With HSE06 hybrid DFT, we obtain for Ti on Al's site next to Y on Al's site in wurtzite AlN (space group P63mc) (charge -1, spin 1, about Cs symmetry, nucleus: Al with 4 N at 1.83 to 1.91 Å, 3.17 Å from the atom with the most spin, mean of 2 alike) an e²qQ/h of ²⁷Al of -3.94 MHz, an asymmetry parameter of the electric-field-gradient (EFG) tensor of 0.47, a ∫(ρ↑ − ρ↓) dV over the atom's Voronoi cell of 0.010 electrons, a PAW-sphere s spin population of the atom of 0.001 electrons, an integrated p spin density inside the atomic PAW sphere of 0.002 electrons and a d contribution to the site's PAW-sphere spin magnetisation of 0.001 electrons.